* amorphous Ga2O3, O atom (bonded to 3 Ga; 3.56 Å from the defect) at interstitial H (charge +1; as a hydroxyl; nearest metals Ga at 2.3 Å, Ga at 2.6 Å, Ga at 2.7 Å, Ga at 2.7 Å and Ga at 2.9 Å): LAK on r2SCAN geometries (remark: such values missed their lab check; a learned potential made the glass) quadrupole coupling C_Q of ¹⁷O 4.12 MHz
* bare Al(111), ordered monolayer of the thiol C6HF5S (R-SH → RS* + ½ H2, R = pentafluorophenyl), 2.9 molecules per nm², 1 per cell: r2SCAN+rVV10 on rev-vdW-DF2 geometries (remark: not checked against measurements; a thicker slab binds a little more weakly) reaction energy per molecule (from the uncoated surface and the gas, negative if favourable) -1.46 eV
* zb-ZnO:Ge with Ge on 4.17% of cation sites and compensating cation vacancies on 4.17%, zero pressure, one Zn44Ge2O48 SQS: PBEsol (remark: the same calculation in HSE06 missed its lab check) calculated band gap (counting any defect levels) 0.42 eV
* a-SiC:H (42 at.% H, Si40C44H60), reaction Si-H + H2S → Si-SH + H2 of one molecule with one Si-H bond, a single 1.49 Å bond taken as typical, Si under attack has 2 Si–H and 2 Si–C bonds, leaving H is bonded to 1 Si: r2SCAN on r2SCAN+rVV10 geometries (remark: barely checked against measurements; the glass is a bond-switching model; probably about 0.2 eV too low, to judge by coupled cluster on molecules) transition-state energy (relative to the free gas and the empty glass) 2.76 eV, activation barrier (from the molecule's lowest state beside the bond) 2.10 eV
* aqueous conversion of [Hf(C4H2O4)(OH)2(H2O)5] (dodecahedral, singlet, ligand bound by 1 carboxyl O) to [Hf(C4H3O4)(OH)3(H2O)2] (octahedral, singlet, ligand bound by 1 carboxyl O, protonated at carboxyl O), balanced by liquid water; ligand, in any protonation state: maleate: ωB97M-V/SMD//B3LYP-D4 with no outer waters (remark: not checked against measurements) standard Gibbs energy change at 25 °C -15.0 kJ/mol
* dangling bond on a silicon atom with two Si and one O nearest neighbors, in the vicinity of the HfO2/Si(001) interface, 0.6 Å into the Si from interface 2, the lower (001) face of Si against HfO2, total charge 0, reaction: Si-H + H2O → Si-OH + H2: r²SCAN (remark: one path at one site in one model; not checked against measurements) energy of the initial state relative to the neutral passivated site alone and H2O in the gas -0.26 eV, energy of the transition state relative to the neutral passivated site alone and H2O in the gas 1.42 eV, energy of the final state relative to the neutral passivated site alone and H2O in the gas -1.12 eV
* Mg at the Σ3 (111)[1-10] symmetric tilt grain boundary (coherent twin) in fcc Cu, 1.51 solute atoms per nm²: RPBE (remark: the same calculation in r2SCAN missed its lab check; the solute's site lies off the boundary plane) segregation energy from its most stable site in bulk Cu (negative if bound) (most stable site) 0.00 eV
* In at the coincidence interface of Cu(111) with Ti(0001), one solute atom per 0.66 nm², matched at 4:3 surface cells, rotated by 30°, Ti strained by -0.6% and -0.6%: r²SCAN (remark: not checked against measurements; an idealized interface, with no sites tried inside the Ti) segregation energy from a substitutional site in bulk Cu (negative if bound) (most stable site) -0.11 eV